Calculated properties

bare W(110) surface, (dimethylamino)dimethyl(3,3,3-trifluoropropyl)silane adsorbed, 1.13 nm² cell / r²SCAN+rVV10 / shortest distance from the molecule's N to the surface's W: 2.43 Å / elongation of the molecule's most stretched Si-N bond on adsorption: 6 % / net Bader charge of the adsorbed molecule: -0.14 e